Simulation summary

Formula; Space group; Case; Method; Remark; Result
wurtzite GaN with Sc on 33.3% of the cation sites; -; (0001) film at 0% biaxial strain, one quasi-random Ga32Sc16N48 cell, uniform polarization reversal through the layered hexagonal structure; DFT-r2SCAN; "the same calculation in r2SCAN+rVV10 missed its lab check; real films switch at far lower fields"; "intrinsic coercive field from max. dE/dP along the path, forward switching 26.0 MV/cm; intrinsic coercive field from the maximum slope of the switching path, backward 26.0 MV/cm"
the reaction RuCp2* → Ru(Cp)* + (Cp)* on Ru(10-15) precovered with 1.8 (Cp) per nm²; -; 1.69 nm² cell; RPBE//rev-vdW-DF2; "the barrier may be too high, as the path starts above the reactants' lowest state; the reactant is unbound in this method, so this means little"; ETS − EIS, with the adsorbed reactant as initial state 1.00 eV
a-In–Ga–Zn–O with cation ratio In:Ga:Zn = 10:1:1; -; "O atom (bonded to 4 In; 3.61 Å from the defect) at interstitial H (charge -1; as H on metal; nearest metals In at 1.8 Å, In at 1.9 Å, Ga at 3.1 Å, Ga at 3.3 Å and In at 3.3 Å)"; LAK on r2SCAN geometries; "such values missed their lab check; a learned potential made the glass; usually not the lowest form at this charge; includes a lasting rearrangement of the glass"; electric quadrupole coupling constant C_Q of the O-17 nucleus 1.18 MHz
aqueous cleavage of the Si-O bond of Si(CH3)-O at a corner of the cage Si4O6, whose other corners bear H (a cluster model of a low-k organosilicate) by H3PO4; -; plus 3 explicit H2O, etchant conc. 1 M, proceeding associatively; ωB97M-V/C-PCM//B3LYP-D4; "this method missed its lab check; the change with temperature is unreliable"; "log10 of the reaction rate per bond in 1/s from the Eyring equation at 80 °C with 1 M etchant -0.4; log10 of the reaction rate per bond in 1/s from the Eyring equation at 160 °C with 1 M etchant 0.0"
two-atom system of uncharged Be and Mn in free space; -; lowest state identified, atoms colliding head-on, vs. initial relative kinetic energy; scalar-relativistic r2SCAN; not checked against measurements; "classical turning point at 1 eV 1.673 Å; classical turning point at 3 eV 1.421 Å; classical turning point at 10 eV 1.125 Å; classical turning point at 30 eV 0.889 Å; classical turning point at 100 eV 0.662 Å; classical turning point at 300 eV 0.4621 Å"
GaEt3 adsorbed on Si(100)-(2×1), with one Cl on each dimer atom; -; coverage 0.85 per nm², reacted: split into GaC4H10Cl (with Cl from the surface, unbound) and C2H5 (on Si), 1 Ga-C bond opened; rev-vdW-DF2//r2SCAN+rVV10; "not checked against measurements; other products may be lower"; E_ads for reactive adsorption from the gas phase (negative if exothermic) -1.30 eV
amorphous-phase InGaZnO₄; -; In atom (bonded to 5 O at 2.05 to 2.21 Å), quenched sample no. 4, free of defects; HSE06 on r2SCAN geometries; "such values missed their lab check, which had only other elements; a learned potential made the glass"; QCC C_Q for In-115 237 MHz
alpha-cristobalite SiO₂ (101) surface carrying 4.9 × 10¹⁴ single silanols/cm²; -; "band of the symmetric Hf-O stretch of O bonded to two Hf (mixed with the skeletal bend at Hf bonded to three Cl and two O; one mode per cell) at the reacting site after the step Hf-O-H* + HfCl4 → Hf-O-HfCl3* + HCl (earlier: HfCl4 binds at O-H and loses Cl as HCl, then H2O replaces the grafted group's Cl with OH, releasing HCl (three times)), A_cell = 1.6 nm²"; r2SCAN+rVV10; "such values missed their lab check in r2SCAN+rVV10; the product may have lower forms; less sure, as it couples to atoms that were held"; ν̃_harm 629 cm^-1
polar orthorhombic (Pca21) HfO2 with Ti on 6.25% of the cation sites; -; clamped to the polar phase's (001) plane at -2% biaxial strain, in its own lowest orientation, one quasi-random Hf30Ti2O64 cell; DFT (LDA); not checked against measurements; energy above the polar Pca2_1 film -22.8 meV per formula unit
amorphous In-Zn mixed oxide with a molar In-to-Zn ratio of 1:3; -; In atom (bonded to 6 O at 2.16 to 2.23 Å), quenched sample no. 2, free of defects; r2SCAN with semicore states; "such values missed their lab check, which had only other elements; a learned potential made the glass"; QCC C_Q for In-115 -126 MHz
gaseous InClI2; -; name: chlorodiiodoindium; ωB97M-V//ωB97X-D3(BJ); "not checked against measurements; probably a little low, as the bonds to iodine come out too short"; "electron affinity (vertical) 1.15 eV; vertical electron detachment energy of the anion 3.24 eV"
GaP; F4̄3m; (110) antiphase boundary, offset in-plane from the ideal structure, biaxially tensile-strained by 2% parallel to the plane; DFT-r2SCAN; -; expansion normal to the fault plane 0.024 Å
amorphous Si2N2O with 1.7 NH2, 3.4 OH and 3.4 NH per nm²; -; reaction NH2* + aniline → NHPh* + NH3, 1.18 nm² cell, gas at 10 Pa; transition-state theory on r2SCAN+rVV10; "this method missed its lab check on sticking probabilities; a lower path may exist; its edge-sharing tetrahedra may be unusually reactive; one patch of a glass that a learned potential made; the slab has a lower form"; "Arrhenius activation energy for reaction from the adsorbed state (250 °C) 1.51 eV; lg(A/s⁻¹) for the forward reaction of the adsorbed reactant, T = 250 °C 11.4; base-10 logarithm of the unimolecular rate constant from the adsorbed state in s⁻¹ at 250 °C -3.2; log10 of the backward rate constant (s⁻¹) at 250 °C -1.8; decadic logarithm of the reaction probability per incident molecule at 250 °C -13.4"
amorphous-phase Ga₂O₃; -; "Ga atom (bonded to 4 O and 1 H; to 5 O without the defect; 1.85 Å from the defect) at an O vacancy holding one H (charge +1; as H on metal; the missing O was bonded to 3 Ga; nearest metals Ga at 1.8 Å, Ga at 1.8 Å, Ga at 2.6 Å, Ga at 3.1 Å and Ga at 3.4 Å)"; LAK on r2SCAN geometries; "such values missed their lab check; a learned potential made the glass"; ⁷¹Ga quadrupole coupling C_Q (eQV_zz/h) -13.8 MHz
two-atom system of uncharged As and Ba in free space; -; lowest-lying state found, measured from the free-atom dissociation limit; scalar-relativistic ωB97M-V; not checked against measurements; "interaction energy ΔE_int at 0.7 Å 887.7 eV; interaction energy ΔE_int at 0.8 Å 537.6 eV; interaction energy ΔE_int at 0.9 Å 336.0 eV; interaction energy ΔE_int at 1 Å 219.4 eV; interaction energy ΔE_int at 1.1 Å 147.9 eV; interaction energy ΔE_int at 1.2 Å 101.0 eV"
the reaction Ti(CH3)Cl3* → Ti(CH3)Cl2* + Cl* on Si-terminated C49-TiSi2(021) (axes a < c < b); -; -; rev-vdW-DF2; "this method missed its lab check; DFT didn't follow the whole path"; "ETS − EIS, with the adsorbed reactant as initial state 0.13 eV; TS energy vs. gas-phase reactant -0.32 eV"